First-principles data

Q: What does rVV10 give for C₁₄H₄I₆N₄ in #2 (remark: without LO-TO splitting)?
A: The maximum zone-center phonon frequency (no LO-TO splitting) is 3103 cm⁻¹.

Q: What does MACE-MPA-0 (machine-learned potential) give for ScGaAl2O6 in P-3m1 (remark: without LO-TO splitting)?
A: The maximum zone-center phonon frequency (no LO-TO splitting) is 719 cm⁻¹.

Task: estimate the PET-OMat-S (machine-learned potential) result for Co3Zn2Pb in P-3m1 (remark: without LO-TO splitting).
Answer: maximum zone-center phonon frequency (no LO-TO splitting) 226 cm⁻¹

Task: estimate the DFT (LDA) result for indium(I) bromide in #63 (ε_biax = -1.5% in the (010) plane) (remark: without LO-TO splitting).
Answer: maximum zone-center phonon frequency (no LO-TO splitting) 105 cm⁻¹

Q: What does MACE-MPA-0 (machine-learned potential) give for Co3Al2Se6 in R3 (remark: without LO-TO splitting)?
A: The maximum zone-center phonon frequency (no LO-TO splitting) is 356 cm⁻¹.

Q: What does MACE-MPA-0 (machine-learned potential) give for CuPTe₃ in #36 (remark: without LO-TO splitting)?
A: The maximum zone-center phonon frequency (no LO-TO splitting) is 205 cm⁻¹.

Q: What does DFT-PBEsol give for ordered Ti₀.₇₅Zr₀.₂₅O₂ in #111 (remark: doubtful; without LO-TO splitting)?
A: The maximum zone-center phonon frequency (no LO-TO splitting) is 768 cm⁻¹.

Task: estimate the MACE-MPA-0 (machine-learned potential) result for NiZr₂SbP in #194 (remark: without LO-TO splitting).
Answer: maximum zone-center phonon frequency (no LO-TO splitting) 414 cm⁻¹

Task: estimate the PET-OMat-S+D3(BJ) (machine-learned potential) result for PtSrCl₆ in #166 (remark: without LO-TO splitting).
Answer: maximum zone-center phonon frequency (no LO-TO splitting) 347 cm⁻¹

Q: What does rVV10 give for C₄H₅BrClN₃ in #2 (pressurized to 0.5 GPa) (remark: without LO-TO splitting)?
A: The maximum zone-center phonon frequency (no LO-TO splitting) is 3394 cm⁻¹.

Task: estimate the HSE06+D3(BJ) result for C3H5NSe2 in P-1 (remark: without LO-TO splitting).
Answer: maximum zone-center phonon frequency (no LO-TO splitting) 3279 cm⁻¹

Q: What does SevenNet-0 (machine-learned potential) give for Hg₂SnF₆ in #189 (remark: without LO-TO splitting)?
A: The maximum zone-center phonon frequency (no LO-TO splitting) is 496 cm⁻¹.

Q: What does SevenNet-l3i5 (machine-learned potential) give for Cu₂RhSc₃Ge₃ in #38 (remark: without LO-TO splitting)?
A: The maximum zone-center phonon frequency (no LO-TO splitting) is 248 cm⁻¹.

Q: What does DFT-PBEsol give for BiPbRb in #186 (remark: without LO-TO splitting)?
A: The maximum zone-center phonon frequency (no LO-TO splitting) is 119 cm⁻¹.

Task: estimate the PET-OMAD-S (machine-learned potential) result for Mg6InAl in P4/mmm (remark: without LO-TO splitting).
Answer: maximum zone-center phonon frequency (no LO-TO splitting) 252 cm⁻¹

Task: estimate the PET-MAD-S 1.6 (machine-learned potential) result for Sn₃Zn₃S₄Se₂ in #12 (remark: without LO-TO splitting).
Answer: maximum zone-center phonon frequency (no LO-TO splitting) 261 cm⁻¹